TPSSh gives orthorhombic MgCdHg2Se4 (space group Amm2) (remark: doubtful: it includes the strain energy of another functional's geometry) an energy per atom referenced to the I-42m atomic arrangement of 1.300 meV/atom.

HSE06 gives Cu3AsS4 (space group Amm2) (remark: doubtful: it includes the strain energy of another functional's geometry) an energy per atom referenced to the I-42m atomic arrangement of 147.1 meV/atom.

LDA gives Rb2CdPbTe4 (space group P42/mcm) (remark: doubtful: it includes the strain energy of another functional's geometry) an energy per atom referenced to the I-42m atomic arrangement of 27.38 meV/atom.

HSE06 predicts that orthorhombic Cu2InAlSe4 (space group Aem2) (remark: doubtful: it includes the strain energy of another functional's geometry) has an energy per atom referenced to the I-42m atomic arrangement of 36.98 meV/atom.

PET-OMAD-S (machine-learned potential) predicts that Ag2CuSbSe4 (space group Amm2) has an energy per atom referenced to the I-42m atomic arrangement of 14.51 meV/atom.

SevenNet-0 (machine-learned potential) gives Ag2HgSnTe4 (space group Pmm2) an energy per atom referenced to the I-42m atomic arrangement of 13.13 meV/atom.

PET-OMAD-S (machine-learned potential) gives tetragonal Cu2CdSnTe4 (space group I-4) an energy per atom referenced to the I-42m atomic arrangement of 3.450 meV/atom.

r2SCAN gives orthorhombic Hg3ZnTe4 (space group Pmm2) an energy per atom referenced to the I-42m atomic arrangement of 2.993 meV/atom.

LDA predicts that orthorhombic Ca2CdZnSe4 (space group Amm2) (remark: doubtful: it includes the strain energy of another functional's geometry) has an energy per atom referenced to the I-42m atomic arrangement of 9.174 meV/atom.

PBE0 gives orthorhombic MgHgZn2Te4 (space group Ama2) (remark: doubtful: it includes the strain energy of another functional's geometry) an energy per atom referenced to the I-42m atomic arrangement of 1.646 meV/atom.

MACE-MPA-0 (machine-learned potential) gives monoclinic MgBeZn2Se4 (space group C2) an energy per atom referenced to the I-42m atomic arrangement of 5.176 meV/atom.

LDA predicts that orthorhombic Cu2CdHfSe4 (space group Aem2) (remark: doubtful: it includes the strain energy of another functional's geometry) has an energy per atom referenced to the I-42m atomic arrangement of 73.82 meV/atom.

r2SCAN+D3(BJ) gives orthorhombic YLu3Cu4C4 (space group Amm2) an energy per atom referenced to the I-42m atomic arrangement of 0.028 meV/atom.

LDA gives orthorhombic Cu2HgGeTe4 (space group Aem2) (remark: doubtful: it includes the strain energy of another functional's geometry) an energy per atom referenced to the I-42m atomic arrangement of 48.95 meV/atom.

r2SCAN predicts that orthorhombic Ag2CdSiTe4 (space group Aem2) has an energy per atom referenced to the I-42m atomic arrangement of 73.77 meV/atom.

r2SCAN+SOC predicts that orthorhombic AuCu2GaTe4 (space group Pmm2) (remark: doubtful: it includes the strain energy of another functional's geometry) has an energy per atom referenced to the I-42m atomic arrangement of 4.004 meV/atom.

LDA predicts that triclinic NaZn2AlSe4 (space group P1) (remark: doubtful: it includes the strain energy of another functional's geometry) has an energy per atom referenced to the I-42m atomic arrangement of 22.23 meV/atom.

SCAN gives In4PAsSb2 (space group C2) (remark: doubtful: it includes the strain energy of another functional's geometry) an energy per atom referenced to the I-42m atomic arrangement of -18.67 meV/atom.

PET-OMat-S (machine-learned potential) predicts that MgCd3Te4 (space group Pmm2) has an energy per atom referenced to the I-42m atomic arrangement of 0.149 meV/atom.

LDA predicts that Cu2MoSe4 (space group Aem2) (remark: doubtful: it includes the strain energy of another functional's geometry) has an energy per atom referenced to the I-42m atomic arrangement of 193.7 meV/atom.

PET-OMat-S (machine-learned potential) predicts that monoclinic Cu2CdSiS4 (space group C2) has an energy per atom referenced to the I-42m atomic arrangement of 19.54 meV/atom.

r2SCAN predicts that monoclinic AgHg2InSe4 (space group C2) has an energy per atom referenced to the I-42m atomic arrangement of 2.284 meV/atom.

HSE06 gives orthorhombic AgCuAl2Se4 (space group Pmm2) an energy per atom referenced to the I-42m atomic arrangement of -0.821 meV/atom.

MS2 gives orthorhombic Cd2SnGeAs4 (space group Aem2) (remark: doubtful: it includes the strain energy of another functional's geometry) an energy per atom referenced to the I-42m atomic arrangement of -2.864 meV/atom.

PET-OMat-S (machine-learned potential) predicts that tetragonal SrCu2SiS4 (space group I-4) has an energy per atom referenced to the I-42m atomic arrangement of 111.5 meV/atom.

HSE06 predicts that orthorhombic MgGa2Te4 (space group Ama2) (remark: doubtful: it includes the strain energy of another functional's geometry) has an energy per atom referenced to the I-42m atomic arrangement of 7.566 meV/atom.

LDA gives orthorhombic MgAgZn2Se4 (space group Ama2) (remark: doubtful: it includes the strain energy of another functional's geometry) an energy per atom referenced to the I-42m atomic arrangement of -13.09 meV/atom.

r2SCAN gives AgCd2AlSe4 (space group Pmm2) an energy per atom referenced to the I-42m atomic arrangement of 62.10 meV/atom.

PET-OMAD-S (machine-learned potential) gives orthorhombic Li2HgBr4 (space group Aem2) an energy per atom referenced to the I-42m atomic arrangement of 14.86 meV/atom.

MACE-MPA-0 (machine-learned potential) predicts that AgZn2GaS4 (space group C2) has an energy per atom referenced to the I-42m atomic arrangement of 11.88 meV/atom.

r2SCAN predicts that LiCuAg2Cl4 (space group Amm2) (remark: doubtful: this method may have relaxed the cell to another structure than the given one) has an energy per atom referenced to the I-42m atomic arrangement of -1.039 meV/atom.

LDA predicts that Cu2CrSe4 (space group Ama2) (remark: doubtful: it includes the strain energy of another functional's geometry) has an energy per atom referenced to the I-42m atomic arrangement of 134.1 meV/atom.